{"compound": "triclinic Rb7Na4Ce4SnF24", "space_group": "P1, #1", "method": "r²SCAN+U", "density ρ [g/cm3]": 4.11, "decomposition energy ΔEd (compound minus competing phases) [meV/atom]": 90}
{"compound": "monoclinic Li4AlSbO6", "space_group": "C2, #5", "method": "r²SCAN", "density ρ [g/cm3]": 4.25, "decomposition energy ΔEd (compound minus competing phases) [meV/atom]": -10, "energy of cohesion [eV per atom]": 4.81}